Computed values

At the r2SCAN+rVV10 level, Mo₂B (101) with a Ni₂Si (101) overlayer shows a W_sep of 4.74 J/m^2, a shortest nearest-neighbour distance across the interface of 2.05 Å and a contact potential difference (CPD) of 0.897 eV.